{"compound": "Cu2CoI4", "space_group": "Fmm2", "system": "+2.25% biaxial strain in the (001) plane, other dimensions held", "method": "MACE-MPA-0 (machine-learned potential)", "strain energy E_s [meV per atom]": 3.622, "average in-plane normal stress (+ tensile, − compressive) [GPa]": 0.778}
{"compound": "C7H3ClN2O2", "space_group": "P-1", "system": "-1.6% uniaxial strain along [010]", "method": "r2SCAN+D3(BJ)", "strain energy E_s [meV per atom]": 0.102, "uniaxial stress (tension positive) [GPa]": -0.121}
{"compound": "Sn₃SeTe₂", "space_group": "C2/c, monoclinic", "system": "(001) biaxial strain, ε = -2.4%", "method": "PBEsol", "strain energy E_s [meV per atom]": 6.830, "average in-plane normal stress (+ tensile, − compressive) [GPa]": -1.429}
{"compound": "t-LaVO₄", "system": "[100] axis strained uniaxially by -1%", "method": "SevenNet-l3i5 (machine-learned potential)", "strain energy E_s [meV per atom]": 0.708, "uniaxial stress (tension positive) [GPa]": -1.470}
{"compound": "PAt₃", "space_group": "R-3, rhombohedral", "system": "(0001) biaxial strain, ε = -0.75%", "method": "PET-MAD-S 1.6+D3(BJ) (machine-learned potential)", "remark": "doubtful: it relaxed to a cell whose proportions differ from the given one's by over 8%", "strain energy E_s [meV per atom]": 0.334, "average in-plane normal stress (+ tensile, − compressive) [GPa]": -0.181}
{"compound": "Te", "space_group": "P3₁21, trigonal", "system": "sheared by +1.8% between the [11-20] and [1-100] axes", "method": "r2SCAN+D3(BJ)", "strain energy E_s [meV per atom]": 0.422, "tangential stress [GPa]": 0.221}
{"compound": "Cr2TiW2N5", "space_group": "P3m1", "system": "+2% biaxial strain in the (0001) plane, other dimensions held", "method": "PET-OMat-S (machine-learned potential)", "strain energy E_s [meV per atom]": 14.04, "average in-plane normal stress (+ tensile, − compressive) [GPa]": 11.34}
{"compound": "MgMnSi", "space_group": "P4/nmm, tetragonal", "system": "[001] axis strained uniaxially by +1.2%", "method": "PBEsol", "strain energy E_s [meV per atom]": 0.892, "uniaxial stress (tension positive) [GPa]": 1.679}
{"compound": "Mn₆FeInO₂", "space_group": "Fm-3m, cubic", "system": "-3.6% biaxial strain parallel to (001), zero out-of-plane strain", "method": "SevenNet-0 (machine-learned potential)", "strain energy E_s [meV per atom]": 37.50, "average in-plane normal stress (+ tensile, − compressive) [GPa]": -10.62}
{"compound": "Ti", "space_group": "P6/mmm", "system": "+1% uniaxial strain along [0001]", "method": "GFN1-xTB (tight binding)", "strain energy E_s [meV per atom]": 1.537, "uniaxial stress (tension positive) [GPa]": 2.083}
{"compound": "CaH2", "space_group": "Fm-3m", "system": "-1% biaxial strain in the (001) plane", "method": "PBEsol", "strain energy E_s [meV per atom]": 1.009, "average in-plane normal stress (+ tensile, − compressive) [GPa]": -1.086}
{"compound": "PtZr3S6Se2", "space_group": "R-3m", "system": "+0.8% uniaxial strain along [0001]", "method": "GFN1-xTB (tight binding)", "strain energy E_s [meV per atom]": 0.123, "uniaxial stress (tension positive) [GPa]": 0.257}
{"compound": "Sr2Zn2As3", "space_group": "C2/m", "system": "-2.4% biaxial strain in the (001) plane", "method": "PBEsol", "strain energy E_s [meV per atom]": 10.19, "average in-plane normal stress (+ tensile, − compressive) [GPa]": -2.791}
{"compound": "BaCaTi2O6", "space_group": "Amm2", "system": "+3% biaxial strain in the (010) plane", "method": "MACE-MPA-0 (machine-learned potential)", "strain energy E_s [meV per atom]": 16.93, "average in-plane normal stress (+ tensile, − compressive) [GPa]": 6.610}
{"compound": "B2 IrAl", "system": "(111) biaxial strain, ε = +1.5%", "method": "PBEsol", "strain energy E_s [meV per atom]": 8.793, "average in-plane normal stress (+ tensile, − compressive) [GPa]": 6.827}
{"compound": "HfPdNi₂Si₄", "space_group": "Pm, monoclinic", "system": "[001] axis strained uniaxially by -2.4%", "method": "PET-OMat-S (machine-learned potential)", "strain energy E_s [meV per atom]": 1.788, "uniaxial stress (tension positive) [GPa]": -1.731}
{"compound": "Pd₇Al", "space_group": "I4/mmm, tetragonal", "system": "(001) biaxial strain, ε = +1.6%", "method": "MACE-MPA-0 (machine-learned potential)", "strain energy E_s [meV per atom]": 2.354, "average in-plane normal stress (+ tensile, − compressive) [GPa]": 1.477}
{"compound": "Sc₂Mn₂Ga₂C", "space_group": "C2/m, monoclinic", "system": "(001) biaxial strain, ε = -1.6%", "method": "MACE-MPA-0 (machine-learned potential)", "strain energy E_s [meV per atom]": 4.294, "average in-plane normal stress (+ tensile, − compressive) [GPa]": -3.103}
{"compound": "PuIn₃", "space_group": "P4/mmm, tetragonal", "system": "+2.4% biaxial strain parallel to (001), zero out-of-plane strain", "method": "PET-OMat-S (machine-learned potential)", "remark": "not the ground state", "strain energy E_s [meV per atom]": 10.23, "average in-plane normal stress (+ tensile, − compressive) [GPa]": 2.524}
{"compound": "Sn5C3Ge2", "space_group": "P3m1", "system": "+3.38% shear strain between [1-100] and [11-20]", "method": "PET-OMAD-S (machine-learned potential)", "strain energy E_s [meV per atom]": 2.396, "tangential stress [GPa]": 1.120}
{"compound": "orthorhombic-II HfO₂", "system": "(001) biaxial strain, ε = -1.5%", "method": "SevenNet-0 (machine-learned potential)", "strain energy E_s [meV per atom]": 5.229, "average in-plane normal stress (+ tensile, − compressive) [GPa]": -5.631}
{"compound": "Ru2Al3", "space_group": "I4/mmm", "system": "-1.5% biaxial strain in the (001) plane, other dimensions held", "method": "PET-OMAD-S (machine-learned potential)", "strain energy E_s [meV per atom]": 8.354, "average in-plane normal stress (+ tensile, − compressive) [GPa]": -6.893}
{"compound": "Pt₇Ni₅", "space_group": "Pmm2, orthorhombic", "system": "(010) biaxial strain, ε = -2%", "method": "PET-OMat-S (machine-learned potential)", "strain energy E_s [meV per atom]": 10.53, "average in-plane normal stress (+ tensile, − compressive) [GPa]": -5.958}
{"compound": "In₅GaAlN₇", "space_group": "R3m, rhombohedral", "system": "[0001] axis strained uniaxially by -1.5%", "method": "r2SCAN", "strain energy E_s [meV per atom]": 3.273, "uniaxial stress (tension positive) [GPa]": -5.732}